formula  system  functional  change in the topmost interlayer distance, relative to its unrelaxed value [%]
hcp Ru(0001) with a flat, clean surface  p(1×1) cell  r²SCAN  -4.2
Si-terminated C54 TiSi2(010) with a flat, clean surface  cut with its top layer 0.62 Å above the next (Si) layer, primitive surface cell, with a the shortest axis and c the longest  r²SCAN  -36.4